First-principles data

Ge dangling-bond defect of the Ge_2O≡Ge type near the interface of HfO2 on Ge(001) (0.4 Å into the Ge from interface 2, the lower (001) face of Ge against HfO2, total charge 0, reaction: Ge• + H2 → Ge-H + H) was studied in LC-ωPBE (remark: one path at one site in one model; the released atom ends up bonded, not free; the start is hardly a minimum; not checked against measurements), where its Ea,fwd equals 0.01 eV.